Calculated properties

[r2SCAN+rVV10] a shorted capacitor of wurtzite GaN (0001) between SrO-ended SrVO3(001) electrodes, 8 cation planes thick, cubic perovskite SrVO3 strained to fit the film, abrupt single-domain model, planes counted from the interface that the polarization points away from (remark: not checked against measurements; an electrode reconstructed): local cation–anion polar displacement normal to the interface at cation plane 7 = 0.59 Å, local cation–anion polar displacement normal to the interface at cation plane 8 = 0.57 Å
[r2SCAN+rVV10] a shorted capacitor of wurtzite Zn0.67Mg0.33O (0001) between Si-ended CoSi2(111) electrodes, 8 cation planes thick, ordered alloy with zigzag chains of the rarer cation, fluorite-type CoSi2 strained to fit the film, single domain, planes counted from the interface that the polarization points away from (remark: not checked against measurements; an electrode reconstructed; an interface reacted): local cation–anion polar displacement normal to the interface at cation plane 7 = 0.61 Å, local cation–anion polar displacement normal to the interface at cation plane 8 = 0.67 Å
[r2SCAN+rVV10] a shorted capacitor of tetragonal (P4mm) PbZr0.5Ti0.5O3 (001) between O-ended IrO2(101) electrodes, 11 cation planes thick, ending in (Zr,Ti)O2, ordered alloy, rutile IrO2 strained to fit the film, abrupt single-domain model, planes counted from the interface that the polarization points away from (remark: not checked against measurements; the electrode is strained by up to 5.9%; an electrode reconstructed): local cation–anion polar displacement normal to the interface at cation plane 7 = 0.25 Å, local cation–anion polar displacement normal to the interface at cation plane 8 = 0.32 Å, local cation–anion polar displacement normal to the interface at cation plane 9 = 0.28 Å, local cation–anion polar displacement normal to the interface at cation plane 10 = 0.33 Å, local cation–anion polar displacement normal to the interface at cation plane 11 = 0.14 Å
[r2SCAN+rVV10] Mo(110)/w-Al0.67Sc0.33N(0001)/Mo(110) capacitor in short circuit, 8 cation planes thick, ordered alloy with zigzag chains of the rarer cation, bcc Mo strained to fit the film, abrupt single-domain model, with Pt in place of the metal of the electrode's first plane at its top interface, polarized toward the top interface, planes counted from the interface that the polarization points away from (remark: not checked against measurements; an electrode reconstructed): local cation–anion polar displacement normal to the interface at cation plane 7 = 0.52 Å, local cation–anion polar displacement normal to the interface at cation plane 8 = 0.57 Å
[r2SCAN+rVV10] shorted FeCAP made of (001)-oriented Pca21 HfO2 and (111)-oriented, titanium-terminated TiN electrodes, 8 cation planes thick, rock-salt TiN strained to fit the film, abrupt single-domain model, polarization counted from cubic fluorite, with 1/2 O added for each outermost cation at its top interface, polarized away from the top interface, planes counted from the interface that the polarization points away from (remark: not checked against measurements): local cation–anion polar displacement normal to the interface at cation plane 7 = 0.30 Å
[r2SCAN+rVV10] a shorted capacitor of wurtzite AlN (0001) between Ni-ended NiSi2(001) electrodes, 8 cation planes thick, fluorite-type NiSi2 strained to fit the film, abrupt single-domain model, polarized from bottom to top, with one N vacancy in the outermost layer at the top interface, one per 75 Å², neutral cell, planes counted from the interface that the polarization points away from (remark: not checked against measurements; an electrode reconstructed): local cation–anion polar displacement normal to the interface at cation plane 7 = 0.57 Å, local cation–anion polar displacement normal to the interface at cation plane 8 = 0.68 Å
[r2SCAN+rVV10] a shorted capacitor of wurtzite Al0.67Sc0.33N (0001) between Pt(111) electrodes, 8 cation planes thick, ordered alloy with zigzag chains of the rarer cation, fcc Pt strained to fit the film, abrupt single-domain model, with Sc in place of all the outermost cations at its top interface, polarized toward the top interface, planes counted from the interface that the polarization points away from (remark: not checked against measurements): local cation–anion polar displacement normal to the interface at cation plane 7 = 0.53 Å, local cation–anion polar displacement normal to the interface at cation plane 8 = 0.75 Å
[r2SCAN+rVV10] short-circuited Ni/PbZr0.5Ti0.5O3/Ni heterostructure (tetragonal P4mm film, all layers (001)-oriented), 17 cation planes thick, ending in PbO, ordered alloy, fcc Ni strained to fit the film, single domain, planes counted from the interface that the polarization points away from (remark: not checked against measurements; an interface reacted): local cation–anion polar displacement normal to the interface at cation plane 7 = 0.49 Å, local cation–anion polar displacement normal to the interface at cation plane 8 = 0.36 Å, local cation–anion polar displacement normal to the interface at cation plane 9 = 0.49 Å, local cation–anion polar displacement normal to the interface at cation plane 10 = 0.36 Å, local cation–anion polar displacement normal to the interface at cation plane 11 = 0.49 Å, local cation–anion polar displacement normal to the interface at cation plane 12 = 0.36 Å